Simulation summary

crystal; system; theory; remark; common logarithm of the rate coefficient for the reverse process (per second) at 250 °C
clean (110) facet of W; "reaction Zr(NMe2)4 → C8H23N4Zr* + H* (by C-H scission; Zr(NMe2)4 = tetrakis(dimethylamido)zirconium) at a full inhibitor layer of (dimethylamino)trimethylsilane (bound by SiMe3(NMe2) → SiC5H14N* + ½ H2; 2.0 per nm²), surface cell area 1.48 nm², p = 10 Pa"; transition-state theory on r²SCAN+rVV10; "not checked against measurements; a product has no bond to the surface, and might desorb; an unconfirmed saddle; the inhibitors move aside, over an unknown barrier; with estimated vibrations"; 13.0